First-principles data

r²SCAN gives a Zn atom (with a share of the trapped electrons; neighbours O at 2.01, 2.05 and 2.14 Å; nearest metal Ga at 2.42 Å; 3.24 Å from the defect) at interstitial H (charge -1; as a hydroxyl; nearest metals Zn at 2.4 Å, Zn at 2.6 Å, In at 2.8 Å, Zn at 3.2 Å and In at 3.3 Å) in amorphous InGaZnO4 of low density (5.53 g/cm³) (remark: not checked against measurements; a learned potential made the glass; metals trap two of the electrons, and in HSE06 such forms are almost never as stable as charge +1; without the cell's charged background, about 0.2 eV higher per unit of positive charge; with the core hole its sign may differ) an initial-state Zn 1s binding-energy shift (relative to its element's mean in the defect-free film) of 0.72 eV and an initial-state Zn 1s binding-energy shift (relative to the same atom without the defect) of 0.65 eV.